Calculated properties

r²SCAN+rVV10 gives Sn-substituted brookite TiO2 (3 Sn replacing Ti per 8 formula units) (one SQS supercell relaxed to zero stress, P1 symmetry) (remark: not checked against measurements; the brookite cell's phonons weren't tested) a smallest unit-cell parameter of 5.269 Å, a second-longest lattice constant of 5.544 Å, a largest lattice constant of 9.348 Å, a unit-cell volume per formula unit (V/Z) of 34.13 Å^3 and a largest atomic shift from an ideal position of 0.14 Å.